Simulation summary

PBEsol run on Ge2Si5C (Pmm2) finished: DOS within ~0.2 eV of E_F = 0.051 states/eV per atom